compound; system; method; remark; result
pristine (0001) facet of α-phase Al2O3; "Cl atom (bonded to B, and to Al of the surface; one of 2 alike) of intact adsorbed BCl3, coverage 0.73 × 10¹⁴ cm⁻²"; r²SCAN ΔSCF on r²SCAN+rVV10 geometries; "its lab check passed, but had no case like this; at best metastable, as a reacted form is lower; a bond of the surface opens"; Cl 2p3/2 core-electron binding energy (CEBE) from the adsorbate-free substrate's vacuum level on a scale anchored to one measured line 205.60 eV
uncovered (0001) face of ruthenium; "Cl atom (in BCl2; bonded to B, and to Ru of the surface; one of 2 alike) of reacted BCl3 (split into BCl2 (on Ru) and Cl (on Ru)), coverage 0.99 × 10¹⁴ cm⁻²"; r²SCAN ΔSCF on r²SCAN+rVV10 geometries; "its lab check passed, but had no case like this; other products may be lower"; BE(Cl 2p3/2) relative to the Fermi edge with single-line experimental calibration 199.12 eV
uncovered (111) face of rhodium; "Cl atom (bonded to Ti, and to 2 Rh of the surface; one of 2 alike) of intact adsorbed TiCl4, coverage 1.01 × 10¹⁴ cm⁻²"; PBEsol ΔSCF on r²SCAN+rVV10 geometries; its lab check passed, but had no case like this; BE(Cl 2p3/2) relative to the Fermi edge with single-line experimental calibration 198.76 eV
gaseous chlorine trifluoride (ClF3); Cl atom (bonded to 3 F), isolated-molecule calculation; HSE06 ΔSCF on r²SCAN+rVV10 geometries; -; "Cl 2p3/2 photoelectron peak position on a vacuum-referenced binding-energy scale calibrated with one experimental line 213.12 eV; Cl 2p3/2 BE shift (reference: Cl attached to H in HCl vapor) 5.73 eV"